Simulation summary

compound & space group & system & functional & remark & result \\
\hline
N$_{4}$O$_{2}$ScTa$_{2}$Y & Cm & - & MVS & - & mean electron effective mass 0.41 electron masses \\
Rh$_{3}$SnSr$_{2}$ & R$\bar{3}$m & Na replacing Sr (Na$_{Sr}$), 1 of 8 replaced & DFT-HSE06 & - & substitution energy 1.10 eV \\
ordered Cd$_{0.25}$Zn$_{0.75}$S$_{0.5}$Se$_{0.5}$ & P$\bar{4}$m2 & neutral native Cd interstitial (Cd$_{i}$), 32-atom cell, chemical potentials of the pure elements & r²SCAN+rVV10+SOC & doubtful: it includes the strain energy of another functional's geometry & formation energy 3.31 eV \\
ordered Ta$_{0.5}$Nb$_{0.5}$As & Imm2 & neutral antisite Ta on the Nb sublattice (Ta$_{Nb}$), biaxial ε$_{∥}$ = -2.4% on (001) ≡ {001}_tet, 36 atoms/cell, μ$_{i}$ from the pure elements & DFT-HSE06 & doubtful: it includes the strain energy of another functional's geometry & formation energy 0.31 eV \\
AgCo$_{2}$Ni & I4/mmm & (100) facet, film thickness 5.4 Å & EAM (force field) & - & surface energy 1.52 J/m² \\
AuHf$_{2}$Ta & P4/mmm & neutral antisite Au on the Ta sublattice (Au$_{Ta}$), 32 atoms per supercell & vdW-DF3-opt1 & - & density of states within about 0.4 eV of the Fermi level 0.926 states/eV per atom \\
ordered In$_{0.75}$Ga$_{0.25}$Se & P1 & neutral Se vacancy (V$_{Se}$) (site 2 of 8), 32-atom cell, chemical potentials of the pure elements & DFT (LDA) & doubtful: it includes the strain energy of another functional's geometry & formation energy 2.30 eV \\
RhSn$_{2}$ & - & thin film exposing the (101) face, approximately 11 Å thick, with Pb on the outermost Sn sites & DFT-r2SCAN & - & density of states within about 0.2 eV of the Fermi level 0.549 states/eV per atom \\
ordered Mg$_{0.5}$Cd$_{0.5}$Se & P$\bar{4}$m2 & P replacing Se (P$_{Se}$), 1 of 16 replaced & DFT-PBEsol & - & substitution energy 2.55 eV \\
HgTe$_{3}$Zn$_{2}$ & Cm & neutral Zn vacancy (V$_{Zn}$), 30-atom cell, chemical potentials of the pure elements & DFT (LDA) & doubtful & formation energy 1.83 eV \\
Cu$_{2}$HgS$_{2}$Se$_{2}$Si & C2 & - & DFT-HSE06 & - & calculated widest gap near the Fermi level 1.221 eV; calculated gap between filled and empty levels 1.221 eV \\
CuGa$_{2}$Ir$_{4}$Ni & P4/mmm & - & DFT-PBEsol & - & density of states within about 0.4 eV of the Fermi level 0.896 states/eV per atom; spin polarisation near the Fermi level -6.64 %; largest spin moment on one atom 0.698 μB \\
chalcopyrite ZnSnAs2 & I-42d & V substituting for Zn, 1 in 8 & DFT-PBEsol & doubtful: the moment doesn't fit the electron count, so bands are partly filled on this k-mesh & net spin moment of the cell 2.707 μB; largest spin moment on one atom 1.918 μB \\
Si$_{6}$Ti$_{2}$V & C222 & (001) facet, film thickness 19.4 Å & DFT-PBEsol & - & surface energy 2.06 J/m² \\
TiRu4Ge3 & I4/mmm & - & DFT-r2SCAN & - & density of states within about 0.4 eV of the Fermi level 0.159 states/eV per atom \\
Ba$_{3}$In$_{4}$Ir$_{4}$ & I$\bar{4}$2m & neutral Ba vacancy (V$_{Ba}$), 33-atom cell, chemical potentials of the pure elements & DFT-HSE06 & doubtful: it includes the strain energy of another functional's geometry & formation energy 2.19 eV \\